| Formula | Space group | Method | Result |
|---|---|---|---|
| monoclinic CaTiVO5 | C2/c, no. 15 | r²SCAN+U | Vzz(Ca) 5.02 ×10²¹ V/m²; electric field gradient asymmetry η at the calcium nucleus 0.23; abs(CQ) for Ca 4.95 MHz; highest-frequency Ca NQR line 1.06 MHz; Vzz(Ti) -7.26 ×10²¹ V/m²; electric field gradient asymmetry η at the titanium nucleus 0.18 |
| orthorhombic HfNi2B4 | Immm, no. 71 | DFT-r2SCAN | elastic stiffness constant C44 119 GPa; elastic stiffness constant C55 113 GPa; elastic stiffness constant C66 147 GPa |
| orthorhombic SrCuS2 | Cmcm, no. 63 | DFT-HSE06 | computed VBM–CBM gap 0.00 eV |
| tetragonal Zn8In | I4/mmm, no. 139 | DFT-r2SCAN | ħω_p (intraband, unscreened) 11.12 eV; unscreened plasma energy (minimum over polarisation directions) 11.05 eV; lowest bulk plasmon energy 11.85 eV; −Re(ε)/Im(ε) at a wavelength of 633 nm 9.9; total solar absorptance of an opaque surface 8 %; light transmittance τv of a 10 nm layer 26 % |
| monoclinic RhTi4S8 | C2/m, no. 12 | DFT-r2SCAN | elastic stiffness constant C44 59.7 GPa; elastic stiffness constant C55 42.5 GPa; elastic stiffness constant C66 43.1 GPa; elastic stiffness constant C15 1.5 GPa; elastic stiffness constant C25 -6.5 GPa; elastic stiffness constant C35 6.9 GPa |
| Al2(SeO4)3 | R-3 | r²SCAN + spin-orbit coupling | VB spin splitting 0.00 meV; α (VB spin splitting) 0.00 eV Å; conduction-electron spin splitting 0.00 meV; conduction-band spin-splitting coefficient α 0.00 eV Å |
| BaNiCuP2 | I-4m2 | DFT-r2SCAN | R(450 nm) 26 %; R(550 nm) 29 %; R(633 nm) 29 %; R(650 nm) 32 % |
| orthorhombic NaRhUSe3 | Cmcm, no. 63 | DFT-r2SCAN | net spin moment 0.00 Bohr magnetons per atom |
| Sr3LaBi3 | P213 | r²SCAN+rVV10 | electron effective mass for density of states calculations 4.5 mₑ; effective density of states in the conduction band at 300 K 2.4e+20 cm^-3; energy separation between the two lowest conduction bands 0.00 eV; hole effective mass 0.34 mₑ; m*_DOS,h 0.63 mₑ; NV (300 K) 1.2e+19 cm^-3 |
| monoclinic Ag2TeO4 (silver(I) tellurate) | C2/c, no. 15 | DFT-r2SCAN | number of electrons in occupied 4d states per Ag atom 9.9; silver 4d band centre (filled states only, valence band top at zero) -2.02 eV; number of electrons in occupied 5s states per Te atom 0.7; tellurium 5s band centre (filled states only, valence band top at zero) -10.94 eV; number of electrons in occupied 5p states per Te atom 1.3; tellurium 5p band centre (filled states only, valence band top at zero) -6.77 eV |
| tetragonal MgCdZn2Te4 | I-42m, no. 121 | r²SCAN+rVV10 | avg. Bader vol. (Mg) 7.5 Å3; avg. Bader vol. (Cd) 24.1 Å3; avg. Bader vol. (Zn) 17.2 Å3; avg. Bader vol. (Te) 45.4 Å3 |
| Hf3Nb3Sn2 | R32 | DFT-r2SCAN | color coordinate L* 79; a* (CIELAB colour) -1; yellowness (b*) 5; CIELAB chroma C* 5 |
| monoclinic PbCuOsO5 | C2/c, no. 15 | r²SCAN+U | orbital-resolved DOS at EF for Pb 6s (eV⁻¹ per Pb atom) 0.012; orbital-resolved DOS at EF for Pb 6p (eV⁻¹ per Pb atom) 0.023; orbital-resolved DOS at EF for Cu 3d (eV⁻¹ per Cu atom) 0.035; orbital-resolved DOS at EF for Os 5d (eV⁻¹ per Os atom) 0.20; orbital-resolved DOS at EF for O 2p (eV⁻¹ per O atom) 0.039 |
| cubic CuMn5S8 | F-43m, no. 216 | DFT-r2SCAN | volume per atom 18.0 Å3/atom |
| hexagonal Sc3Zr3MnTe2 | P-62m, no. 189 | DFT-r2SCAN | computed VBM–CBM gap 0.00 eV |
| Ca5SiO4(PO4)2 | P212121 | DFT-r2SCAN | Vzz(Si) 1.29 ×10²¹ V/m²; electric field gradient asymmetry η at the silicon nucleus 0.72 |
| monoclinic Pt5B2 | C2/c, no. 15 | DFT-r2SCAN | elastic stiffness constant C44 56.7 GPa; elastic stiffness constant C55 35.7 GPa; elastic stiffness constant C66 54.0 GPa; elastic stiffness constant C15 3.3 GPa; elastic stiffness constant C25 -6.5 GPa; elastic stiffness constant C35 0.6 GPa |
| Y3CrS6 | Pnnm | DFT-r2SCAN | number of electrons in occupied 4d states per Y atom 1.8; number of electrons in occupied 3d states per Cr atom 4.7; chromium 3d band centre (filled states only, valence band top at zero) -2.14 eV; number of electrons in occupied 3p states per S atom 4.7; sulfur 3p band centre (filled states only, valence band top at zero) -2.68 eV |
| scheelite-type NaTmMo2O8 | I-4, no. 82 | r²SCAN shifted to the HSE06 gap | RI (long-wavelength limit) 2.11; high-frequency dielectric constant ε∞ 4.46; n at 589 nm 2.17; zero-frequency electronic birefringence Δn(0) 0.077; Δn at 589 nm 0.084; Abbe number 27 |
| monoclinic Y3CoAl3 | C2/m, no. 12 | DFT-r2SCAN | Fermi-level density of states 0.65 per eV per atom |
| cubic Li2MgSi | P-43m, no. 215 | DFT-r2SCAN | slope of Eg versus pressure 7.1 meV/GPa; computed bandgap volume deformation potential αV -0.33 eV; computed logarithmic volume derivative of the minimum direct bandgap -0.44 eV; bulk modulus 47.0 GPa |
| orthorhombic Ge2Ta2O7 | Cmc21, no. 36 | DFT-r2SCAN | electron effective mass 0.96 mₑ |
| orthorhombic Zr2Rh3Pd3 | Pmmm, no. 47 | DFT-r2SCAN | net spin moment 0.13 Bohr magnetons per atom |
| TaRhIr2 | P4/mmm | DFT-r2SCAN | shear elastic modulus 207 GPa; Young's modulus (Y) 513 GPa; Poisson's ratio 0.24; crystallographic density Dx 18.9 g/cm3; bulk modulus 330 GPa; AU 0.28 |